Computed values

1. SnGe3 (P-4m2), neutral Ge vacancy (next to 2 Ge and 2 Sn), 32-atom cell, Ge-rich: r²SCAN (remark: doubtful: it includes the strain energy of another functional's geometry) formation energy 2.09 eV
2. CoAgSb2 (P-3m1): LDA density of states within about 0.2 eV of the Fermi level 0.644 states/eV per atom, mean Fermi velocity 4.735 10⁵ m/s, shear modulus (Hill average) 39.60 GPa, Young's modulus (Hill average) 106.2 GPa, elastic constant C11 166.9 GPa, elastic constant C12 89.94 GPa
3. W3Te4S2, two-dimensional structure: Stillinger-Weber (force field) highest zone-centre vibration of the computed cell 455.1 cm⁻¹
4. CaCN2 (R-3m), neutral Cu interstitial, 52-atom cell: LDA net spin moment of the cell 0.998 μB, largest spin moment on one atom 0.035 μB
5. orthorhombic Cu2GeSe3 (Imm2), (100) surface, 8.1 Å film: r²SCAN (remark: doubtful) density of states within about 0.2 eV of the Fermi level 0.123 states/eV per atom
6. wurtzite cadmium monosulfide (10-10) surface, slab thickness = 14.6 Å: GGA-PBE mean distance to the nearest neighbour 2.523 Å, distance between the film's outermost nuclei 12.51 Å, shortest distance between two atoms 2.436 Å
7. ordered CuSe0.5Te0.5 (#25), neutral vacancy on the selenium sublattice, 32-atom supercell, referenced to the pure elements: r²SCAN (remark: doubtful: it includes the strain energy of another functional's geometry) formation energy 0.77 eV
8. MgZn2-type W2Ni3Si (10-10) surface, slab thickness = 8.2 Å: r²SCAN (remark: doubtful: it includes the strain energy of another functional's geometry) surface energy 3.15 J/m2